DFT results

crystal	symmetry	theory	spectral reflectance R(λ) at 450 nm [%]	spectral reflectance R(λ) at 550 nm [%]	spectral reflectance R(λ) at 633 nm [%]	spectral reflectance R(λ) at 650 nm [%]
In2PdBaGe	I4mm	r2SCAN	56	60	53	53